Computed values

isolated neutral He–Mo atom pair, lowest electronic state found, relative to the separated-atom limit
functional: scalar-relativistic MP2
remark: not checked against measurements
interaction energy (0.3 Å apart): 763.2 eV
interaction energy (0.35 Å apart): 544.8 eV
interaction energy (0.4 Å apart): 393.9 eV
interaction energy (0.45 Å apart): 287.7 eV
interaction energy (0.5 Å apart): 212.8 eV
interaction energy (0.6 Å apart): 121.5 eV

isolated neutral Xe–W atom pair, lowest electronic state found, relative to the separated-atom limit
functional: scalar-relativistic CCSD(T)
remark: not checked against measurements; lacks spin-orbit coupling, which matters here
interaction energy (1.2 Å apart): 141.9 eV
interaction energy (1.3 Å apart): 96.76 eV
interaction energy (1.4 Å apart): 65.81 eV
interaction energy (1.5 Å apart): 44.82 eV
interaction energy (1.6 Å apart): 30.34 eV
interaction energy (1.8 Å apart): 13.86 eV

isolated neutral Sn–Lu atom pair, lowest electronic state found, relative to the separated-atom limit
functional: scalar-relativistic ωB97M-V
remark: not checked against measurements
interaction energy (0.4 Å apart): 7907.6 eV
interaction energy (0.45 Å apart): 5440.4 eV
interaction energy (0.5 Å apart): 3841.8 eV
interaction energy (0.6 Å apart): 2072.5 eV
interaction energy (0.7 Å apart): 1184.8 eV
interaction energy (0.8 Å apart): 695.4 eV

isolated neutral Be–As atom pair, lowest electronic state found, relative to the separated-atom limit
functional: scalar-relativistic PBE0
remark: not checked against measurements
interaction energy (1.4 Å apart): 4.909 eV
interaction energy (1.5 Å apart): 2.415 eV
interaction energy (1.6 Å apart): 0.783 eV
interaction energy (1.8 Å apart): -0.797 eV
interaction energy (2 Å apart): -1.281 eV

isolated neutral O–K atom pair, lowest electronic state found, relative to the separated-atom limit
functional: scalar-relativistic LDA
remark: not checked against measurements
interaction energy (0.1 Å apart): 11192.6 eV
interaction energy (0.125 Å apart): 7855.5 eV
interaction energy (0.15 Å apart): 5793.6 eV
interaction energy (0.2 Å apart): 3419.4 eV
interaction energy (0.25 Å apart): 2150.3 eV
interaction energy (0.3 Å apart): 1424.2 eV

isolated neutral Ru–Ru atom pair, lowest electronic state found, relative to the separated-atom limit
functional: scalar-relativistic CCSD(T)
remark: not checked against measurements
interaction energy (1.1 Å apart): 109.1 eV
interaction energy (1.2 Å apart): 63.77 eV
interaction energy (1.5 Å apart): 8.693 eV
interaction energy (1.6 Å apart): 2.819 eV
interaction energy (1.8 Å apart): -2.027 eV
interaction energy (2 Å apart): -2.705 eV

isolated neutral Br–Hf atom pair, lowest electronic state found, relative to the separated-atom limit
functional: scalar-relativistic r2SCAN
remark: not checked against measurements
interaction energy (0.35 Å apart): 8637.9 eV
interaction energy (0.4 Å apart): 5873.8 eV
interaction energy (0.45 Å apart): 4134.3 eV
interaction energy (0.5 Å apart): 2974.9 eV
interaction energy (0.6 Å apart): 1563.2 eV
interaction energy (0.7 Å apart): 866.4 eV

isolated neutral Be–Be atom pair, lowest electronic state found, relative to the separated-atom limit
functional: scalar-relativistic CCSD(T)
remark: not checked against measurements
interaction energy (0.25 Å apart): 331.0 eV
interaction energy (0.3 Å apart): 230.2 eV
interaction energy (0.35 Å apart): 164.2 eV
interaction energy (0.4 Å apart): 119.9 eV
interaction energy (0.45 Å apart): 89.67 eV
interaction energy (0.5 Å apart): 68.68 eV

isolated neutral Cr–Pt atom pair, lowest electronic state found, relative to the separated-atom limit
functional: scalar-relativistic Hartree-Fock
remark: not checked against measurements
interaction energy (0.3 Å apart): 10348.1 eV
interaction energy (0.35 Å apart): 6890.0 eV
interaction energy (0.4 Å apart): 4686.5 eV
interaction energy (0.45 Å apart): 3283.9 eV
interaction energy (0.5 Å apart): 2368.5 eV
interaction energy (0.6 Å apart): 1298.9 eV

isolated neutral F–Al atom pair, lowest electronic state found, relative to the separated-atom limit
functional: scalar-relativistic CCSD(T)
remark: not checked against measurements
interaction energy (1.4 Å apart): -5.488 eV

isolated neutral He–Se atom pair, lowest electronic state found, relative to the separated-atom limit
functional: scalar-relativistic PBE0
remark: not checked against measurements
interaction energy (1.3 Å apart): 3.338 eV
interaction energy (1.4 Å apart): 2.487 eV
interaction energy (1.5 Å apart): 2.007 eV
interaction energy (1.6 Å apart): 1.743 eV
interaction energy (1.8 Å apart): 1.348 eV
interaction energy (2 Å apart): 0.701 eV

an isolated pair of neutral Se and Zr atoms, lowest electronic state found, relative to the separate atoms
functional: scalar-relativistic CCSD(T)
remark: not checked against measurements; less sure, as one determinant describes the pair poorly
interaction energy (1.2 Å apart): 74.11 eV